Within TASK, As4BeMgSi2 in I-4 is found to have an electron effective mass of 0.36 m_e.
Within DFT (r2SCAN), Ge3Si4C7 in R3m is found to have an electron effective mass of 0.43 m_e.